First-principles data

formula  system  functional  remark  ¹⁷O quadrupolar coupling constant C_Q [MHz]
amorphous InGaZnO4 of low density (4.75 g/cm³)  O atom (bonded to 1 In, 1 Ga and 1 Zn at 1.83 to 2.12 Å), defect-free, quenched sample 1  HSE06 on r²SCAN geometries  such values missed their lab check; a learned potential made the glass; the sign means little, as η is near 1  -5.46